Calculated properties

V2SiO4 in Fd-3m, no. 227, T/K = 300 | r²SCAN+U | median free path (heat carriers) 89 nm | median speed (heat carriers) 4.4 km/s | median lifetime (heat carriers) 20 ps
β-aluminum titanate in Cmcm, no. 63, T/K = 300 | DFT (r2SCAN) | median free path (heat carriers) 95 nm | median speed (heat carriers) 4.6 km/s | median lifetime (heat carriers) 19 ps
SrFe2(P2O7)2 in P-1, no. 2, T/K = 600 | r²SCAN+U | median free path (heat carriers) 2.8 nm | median speed (heat carriers) 2.8 km/s | median lifetime (heat carriers) 1.1 ps
Cd2Si2As3P in C2, no. 5, T/K = 600 | DFT (r2SCAN) | median free path (heat carriers) 130 nm | median speed (heat carriers) 2.6 km/s | median lifetime (heat carriers) 45 ps
Mn15O20Br6 in Fm-3m, no. 225, T/K = 300 | r²SCAN+U (remark: These force constants put the top of the spectrum at 667 cm⁻¹, where frozen waves give 708, so the fit is doubtful) | median free path (heat carriers) 70 nm | median speed (heat carriers) 3.2 km/s | median lifetime (heat carriers) 23 ps
SrPdO3 in Cmcm, no. 63, T/K = 600 | DFT (r2SCAN) | median free path (heat carriers) 18 nm | median speed (heat carriers) 3.2 km/s | median lifetime (heat carriers) 5.8 ps
ThCu2P2 in P-3m1, no. 164, T/K = 300 | DFT (r2SCAN) | median free path (heat carriers) 44 nm | median speed (heat carriers) 2.1 km/s | median lifetime (heat carriers) 20 ps
Cs2TiGe3O9 in P63/m, no. 176, T/K = 300 | DFT (r2SCAN) | median free path (heat carriers) 20 nm | median speed (heat carriers) 2.3 km/s | median lifetime (heat carriers) 8.0 ps
Ca2ZnP2 in Cmc21, no. 36, T/K = 600 | DFT (r2SCAN) | median free path (heat carriers) 14 nm | median speed (heat carriers) 3.0 km/s | median lifetime (heat carriers) 3.6 ps
La2InGaO6 in P21/c, no. 14, T/K = 300 | DFT (r2SCAN) | median free path (heat carriers) 38 nm | median speed (heat carriers) 2.9 km/s | median lifetime (heat carriers) 14 ps
LiBeN in P21/c, no. 14, T/K = 300 | DFT (r2SCAN) | median free path (heat carriers) 28 nm | median speed (heat carriers) 5.4 km/s | median lifetime (heat carriers) 4.2 ps
SrHfO3 in Pnma, at 300 K | DFT (r2SCAN) | median free path (heat carriers) 15 nm | median speed (heat carriers) 2.7 km/s | median lifetime (heat carriers) 6.0 ps
VO2 (vanadium dioxide) in C2/c, no. 15, T/K = 300 | r²SCAN+U | median free path (heat carriers) 40 nm | median speed (heat carriers) 3.5 km/s | median lifetime (heat carriers) 10 ps
4H-silicon carbide in P63mc, no. 186, T/K = 300 | DFT (r2SCAN) | median free path (heat carriers) 710 nm | median speed (heat carriers) 7.2 km/s | median lifetime (heat carriers) 78 ps
cubic magnesium germanide, T/K = 600 | DFT (r2SCAN) | median free path (heat carriers) 6.5 nm | median speed (heat carriers) 2.8 km/s | median lifetime (heat carriers) 2.4 ps
double perovskite Ca2GaTaO6, T/K = 300 | DFT (r2SCAN) | median free path (heat carriers) 32 nm | median speed (heat carriers) 3.4 km/s | median lifetime (heat carriers) 8.0 ps